Simulation summary

formula	symmetry	functional	remark	bulk modulus [GPa]
Mg4Sc2N	I4/mmm	r²SCAN	-	59
Co1 Pt4 Ru2 Ti1	P4/mmm	GGA-PBEsol	not the ground state	276
Cr3 Ge1	Fm-3m	GGA-PBEsol	doubtful	162
Ga1 N5 Sc4	I-4m2	GGA-PBEsol	-	153